First-principles data

Crystal & Symmetry & System & Functional & Remark & Highest Γ-point phonon frequency [cm^-1] \\
\hline
ordered Hf0.5Ti0.5Au & #99 & -1.5% biaxial strain in the (001) plane & r2SCAN & without LO-TO splitting & 256 \\
Zn4SSeTe2 & P3m1 & - & r2SCAN & without LO-TO splitting & 306 \\
HfS6Sn2 & #162 & - & r²SCAN+D3(BJ) & without LO-TO splitting & 332 \\
Cu3AsS4 & P-43m & -1% uniaxial strain along [110] & PBEsol & without LO-TO splitting & 333 \\
MgCd2Be2Te5 & I-4m2 & - & r2SCAN & without LO-TO splitting & 458 \\
Au2CaMgSn & #119 & on the lattice of SrMgAu2Sn & SevenNet-0 (machine-learned potential) & without LO-TO splitting & 186 \\
ordered Ga0.75Al0.25As0.5Sb0.5 & #25 & - & PBEsol & without LO-TO splitting & 345 \\
Al3Ir2 & #139 & - & PET-MAD-S 1.6 (machine-learned potential) & without LO-TO splitting & 410 \\
BiBr6KNa2 & #146 & +0.8% biaxial strain in the (0001) plane & r2SCAN & without LO-TO splitting & 163 \\
Al3V2 & #12 & -2% uniaxial strain along [001] & HSE06 & without LO-TO splitting & 388 \\
AsNiSe & #31 & - & SevenNet-l3i5 (machine-learned potential) & without LO-TO splitting & 239 \\
SrMg3SnN4 & Cm & - & PBEsol & without LO-TO splitting & 698 \\